Computed values

Formula & Space group & Case & experiment & Method & Result \\
\hline
NiAs-type MgSe & - & - & MgSe (zinc blende, F-43m): band gap = 4.05 eV (300 K) & optB88-vdW & calculated energy band gap 2.4 eV \\
TiVSi & P4/nmm & - & - & LDA & N(E) within ~0.2 eV of E_F 0.574 states/eV per atom \\
VGe2 & I4/mmm & - & - & HSE06 & N(E) within ~0.2 eV of E_F 0.324 states/eV per atom; average Fermi velocity 6.547 10⁵ m/s \\
Na2SrMnP2O8 & P-3m1 & - & - & PBEsol & average electron effective mass 1.07 m₀ \\
Rh5CoAl6 & Cmmm & - & - & r²SCAN+rVV10 & N(E) within ~0.4 eV of E_F 0.323 states/eV per atom \\
ordered GaTe0.5S0.5 & P-3m1 & uniaxially strained by -1.6% along [1-100] & - & MACE-MPA-0+D3(BJ) (machine-learned potential) & volume per atom 26 Å³ per atom \\
C16H12N8O2 & P-1 & - & - & PBE0+SOC & calculated direct band gap 3.638 eV \\
Hf3PbC2 & P63/mmc & - & - & PBEsol & formation enthalpy -0.9 eV per atom \\